Computed values

formula; symmetry; theory; resistivity rise at 300 K [% per K]; resistivity at 77 K [μΩ cm]; resistivity of 8nm wire along best of three axes at 300 K [μΩ cm]; current weighted mean free path at 300 K [nm]; Drude lifetime at 300 K [fs]; electronic thermal conductivity by Wiedemann Franz at 300 K [W/(m K)]
Ba3Ga2Al3 intermetallic; P63/mmc; r2SCAN meta-GGA; 0.35; 18; 110; 3.6; 7.1; 7.7